First-principles data

interstitial O defect in the near-interface region of a SiO2/4H-SiC(11-20) stack, 1.1 Å into the 4H-SiC from interface 2, bonded to 2 Si at charge 0, bonded to 2 Si at charge -2, Fermi level at the VBM of 4H-SiC, against O2 molecules by HISS (remark: one site in one model; its rebonding leaves an atom further out short of a bond; its depth differs with its charge; not checked against measurements) -> ΔE_f, charge state -1 2.31 eV
B on the Si site near the interface of SiO2 on Si3N4, 0.8 Å into the amorphous SiO2 from interface 2, at a site bonded to 1 N + 3 O, Fermi level at the VBM of amorphous Si3N4, against α-rhombohedral B and Si by HISS (remark: one site in one model; not checked against measurements) -> ΔE_f, charge state +1 3.71 eV, ΔE_f, charge state 0 3.45 eV, ΔE_f, charge state -1 4.23 eV
fluorine substituting for oxygen in amorphous InGaZnO4 with a low density of 4.75 g/cm³, at an O site originally bonded to Ga at 1.88 Å, Zn at 2.01 Å, In at 2.26 Å, In at 2.45 Å, Fermi level at the conduction band minimum, against ½F2 and ½O2 by DD-PBE0 (remark: a learned potential made the glass; not checked against measurements; one site in one model; includes a lasting rearrangement of the glass) -> ΔE_f (charge +1) -0.39 eV
cyclic C(O)CCCHCHCH adsorbed on the Ir(100) surface by RPBE//rev-vdW-DF2 (remark: the same calculation in rev-vdW-DF2 missed its lab check) -> reaction energy to form it from the gases H2O, CH4 and H2 8.49 eV
Ni(cyclo[C(CHCH3)CHCHCHCH])(EtCp) adsorbed on Ni/Si-terminated NiSi(010) (axes b < a < c) by optB88-vdW//rev-vdW-DF2 (remark: the same calculation in rev-vdW-DF2 missed its lab check; an adsorbate's ring lies on the surface, and has nearly left its metal) -> ΔE_f (vs. Ni(s), CH4(g), H2(g)) 11.79 eV
adsorbed SiH3SiH2 on the Si-terminated (10-12) surface of TaSi2 at a preadsorbed Si coverage of 11.8 atoms nm⁻², 1.53 nm² cell by RPBE//rev-vdW-DF2 (remark: the same calculation in rev-vdW-DF2 missed its lab check on clean surfaces) -> reaction energy of formation from gaseous SiH4 and gaseous H2 -0.39 eV
Al vacancy close to the Al0.25Ga0.75N(0001)/Al2O3 interface, 4.1 Å into the Al0.25Ga0.75N from interface 2, the N face, (000-1), of Al0.25Ga0.75N against Al2O3, at a site bonded to 4 N, Fermi level at the VBM of Al0.25Ga0.75N, against fcc Al by HISS (remark: one site in one model; the defect moves or rebonds away from this site; not converged with the cell's size; a hybrid's energy for a metal is a doubtful reference; not checked against measurements) -> ΔE_f, charge state +4 5.40 eV
In on Hf's site near the interface of amorphous HfO2 on amorphous InGa3Zn2O8, 1.4 Å into the amorphous HfO2 from interface 2, at a site bonded to 6 O, Fermi level at the VBM of amorphous InGa3Zn2O8, against tetragonal In and hcp Hf by HISS (remark: one site in one model; a hybrid's energy for a metal is a doubtful reference; not checked against measurements) -> ΔE_f, charge state 0 8.19 eV, ΔE_f, charge state -1 9.58 eV
cyclo[C(CH2)CHCCHCH] on the Al-terminated (110) surface of D0₂₃ ZrAl3 by r2SCAN+rVV10//rev-vdW-DF2 (remark: the same calculation in rev-vdW-DF2 missed its lab check) -> reaction energy of formation from gaseous CH4 and gaseous H2 7.32 eV
interstitial oxygen near the interface between amorphous HfO2 and the underlying amorphous In3GaZn2O8, 5.1 Å into the amorphous HfO2 from interface 1, bonded to 3 Hf + 1 O at charge +2, bonded to 3 Hf at charge -2, Fermi level at the VBM of amorphous In3GaZn2O8, against O2 molecules by r2SCAN (remark: one site in one model; includes a wider rearrangement of the stack; the defect moves or rebonds away from this site; not checked against measurements) -> ΔE_f, charge state -2 1.04 eV
CH3C(CH3)N adsorbed on Al/Cu-terminated θ-CuAl2(101) by r2SCAN+rVV10//rev-vdW-DF2 (remark: the same calculation in rev-vdW-DF2 missed its lab check) -> reaction energy to form it from the gases CH4, NH3 and H2 2.08 eV
CH2CN on Al-terminated NiAl(100) by optB88-vdW//rev-vdW-DF2 (remark: the same calculation in rev-vdW-DF2 missed its lab check) -> reaction energy to form it from the gases CH4, NH3 and H2 1.01 eV
interstitial O near the interface of SiO2 on Si(110), 4.8 Å into the amorphous SiO2 from interface 1, bonded to 2 Si at charge 0, bonded to 2 Si at charge -2, Fermi level at the VBM of Si, against O2 molecules by HSE06 (remark: one site in one model; the defect moves or rebonds away from this site; not converged with the cell's size; its depth differs with its charge; not checked against measurements) -> ΔE_f, charge state -2 1.45 eV
a Ga vacancy near the interface of HfO2 on GaN(0001), 3.5 Å into the GaN from interface 1, the Ga face, (0001), of GaN against HfO2, at a site bonded to 4 N, Fermi level at the VBM of GaN, against α-Ga by r2SCAN (remark: one site in one model; not checked against measurements) -> ΔE_f, charge state -1 7.61 eV, ΔE_f, charge state -2 8.66 eV, ΔE_f, charge state -3 10.18 eV
HCO* on O-precovered Ru(0001), 11.8 O nm⁻², 1.02 nm² cell by r2SCAN+rVV10//rev-vdW-DF2 (remark: the same calculation in rev-vdW-DF2 missed its lab check on clean surfaces) -> reaction energy to form it from the gases CH4, H2O and H2 1.99 eV
an O vacancy holding one H in amorphous In-Sn-Zn oxide (In:Sn:Zn = 4:1:1), mean over sites, Fermi level at the conduction band minimum, against ½O2 and ½H2 by DD-PBE0 (remark: a learned potential made the glass; not checked against measurements; some of its traps are shallow in r2SCAN, and may ionise in a larger cell; at some sites another trap is over 1 eV lower) -> ΔE_f (charge -1) 4.46 eV
interstitial H defect in the near-interface region of an amorphous Al2O3/monolayer WSe2 stack, 0.4 Å into the monolayer WSe2 from interface 2, bonded to 1 O at charge +1, bonded to 1 Al at charge -1, Fermi level at the VBM of monolayer WSe2, against H2 molecules by r2SCAN+rVV10 (remark: one site in one model; its depth differs with its charge; not checked against measurements) -> ΔE_f, charge state -1 2.19 eV
SiH2Cl adsorbate on Co/Si-terminated CoSi(100) with a preadsorbed Me-amd density of 3.2 nm⁻², 1.56 nm² cell, Me-amd: N,N'-dimethylacetamidinate by rev-vdW-DF2 (remark: this method missed its lab check on clean surfaces; the layer has a lower arrangement that the search missed) -> reaction energy to form it from the gases SiH4, HCl and H2 -1.54 eV
CH2CH(CH2)O/Rh(100) by r2SCAN+rVV10//rev-vdW-DF2 (remark: the same calculation in rev-vdW-DF2 missed its lab check) -> reaction energy to form it from the gases CH4, H2O and H2 2.46 eV
interstitial oxygen near the interface between amorphous Al2O3 and the underlying amorphous InGa3Zn2O8, 2.2 Å into the amorphous InGa3Zn2O8 from interface 1, bonded to 1 Al + 1 In + 1 Zn at charge +2, bonded to 2 Al + 1 Ga + 1 Zn at charge -2, Fermi level at the VBM of amorphous InGa3Zn2O8, against O2 molecules by r2SCAN (remark: one site in one model; the defect moves or rebonds away from this site; not checked against measurements) -> ΔE_f, charge state +1 0.15 eV
NiCp adsorbed on Si-terminated NiSi2(111) precovered with 15.6 Ni per nm², 1.15 nm² cell by r2SCAN+rVV10//rev-vdW-DF2 (remark: the same calculation in rev-vdW-DF2 missed its lab check on clean surfaces) -> ΔE_f (vs. Ni(s), CH4(g), H2(g)) 5.27 eV
interstitial Cl in amorphous In-Ga-Zn oxide (In:Ga:Zn = 1:4:1), mean over sites, Fermi level at the conduction band minimum, against ½Cl2 by HISS (remark: a learned potential made the glass; not checked against measurements) -> ΔE_f (charge -1) -1.54 eV
monatomic hydrogen adsorbed on the (110) facet of CoAl terminated by both Al and Co after uptake of 7.7 chlorine adatoms per square nanometer, 0.91 nm² cell by RPBE//rev-vdW-DF2 (remark: the same calculation in rev-vdW-DF2 missed its lab check on clean surfaces) -> formation energy w.r.t. H2 gas -0.34 eV, ΔE_ads relative to the clean surface (positive = weaker adsorption) 0.26 eV
O_i near the interfaces of HfO2 with a SiO2 interlayer on Si(110), 0.9 Å into the amorphous SiO2 from interface 3, the second interface of SiO2 with HfO2, bonded to 1 Hf + 1 O + 1 Si at charge 0, bonded to 1 Hf + 1 Si at charge -2, Fermi level at the VBM of Si, against O2 molecules by HSE06 (remark: one site in one model; not checked against measurements) -> ΔE_f, charge state 0 1.60 eV
As vacancy near the heterointerface of Al0.25Ga0.75As grown pseudomorphically on GaAs(001), 3.5 Å into the GaAs from interface 1, at a site bonded to 4 Ga, Fermi level at the VBM of GaAs, against grey As by HSE06 (remark: one site in one model; not checked against measurements) -> ΔE_f, charge state +3 3.15 eV, ΔE_f, charge state +2 3.24 eV, ΔE_f, charge state +1 3.01 eV, ΔE_f, charge state 0 3.76 eV, ΔE_f, charge state -1 4.36 eV
Ru(chd) adsorbed on Al/Ru-terminated RuAl(110), chd: 1,3-cyclohexadiene by rev-vdW-DF2 (remark: this method missed its lab check) -> ΔE_f (vs. Ru(s), CH4(g), H2(g)) 5.71 eV
vacant Ga site near the interface of pseudomorphic Al0.25Ga0.75N on GaN(0001), 4.2 Å into the Al0.25Ga0.75N from interface 1, the Ga face, (0001), of GaN against Al0.25Ga0.75N, at a site bonded to 4 N, Fermi level at the VBM of GaN, against α-Ga by HISS (remark: one site in one model; a broken-symmetry spin state; a hybrid's energy for a metal is a doubtful reference; not checked against measurements) -> ΔE_f, charge state +1 6.69 eV
interstitial carbon near the interface between amorphous HfO2 and the underlying amorphous InGaZn4O7, 4.5 Å into the amorphous InGaZn4O7 from interface 2, bonded to 3 O at charge +4, bonded to 1 Ga + 2 O at charge +2, Fermi level at the VBM of amorphous InGaZn4O7, against graphite by r2SCAN (remark: one site in one model; not converged with the cell's size; not checked against measurements) -> ΔE_f, charge state +4 -4.12 eV, ΔE_f, charge state +2 -1.68 eV
Cp adsorbed on Si-terminated HfSi(210) (axes b < c < a) by RPBE//rev-vdW-DF2 (remark: the same calculation in rev-vdW-DF2 missed its lab check) -> reaction energy of formation from gaseous CH4 and gaseous H2 5.88 eV
CH3O* on Cl-precovered Mo(110), 5.3 Cl nm⁻², 1.12 nm² cell by RPBE//rev-vdW-DF2 (remark: the same calculation in rev-vdW-DF2 missed its lab check on clean surfaces) -> reaction energy to form it from the gases CH4, H2O and H2 0.88 eV, ΔE_ads relative to the clean surface (positive = weaker adsorption) 0.58 eV
substitutional Mo on the Al site near the interface of amorphous Al2O3 on monolayer MoS2, 2.9 Å into the amorphous Al2O3 from interface 1, at a site bonded to 4 O, Fermi level at the VBM of monolayer MoS2, against bcc Mo and fcc Al by HSE06+D3(BJ) (remark: one site in one model; not converged with the cell's size; a hybrid's energy for a metal is a doubtful reference; not checked against measurements) -> ΔE_f, charge state +1 2.66 eV
near-interface V_N, Si3N4 on the polar faces of GaN, 0.8 Å into the GaN from interface 2, the N face, (000-1), of GaN against Si3N4, at a site bonded to 3 Ga + 1 Si, Fermi level at the VBM of GaN, against N2 molecules by HSE06 (remark: one site in one model; not checked against measurements) -> ΔE_f, charge state +1 1.62 eV, ΔE_f, charge state 0 4.32 eV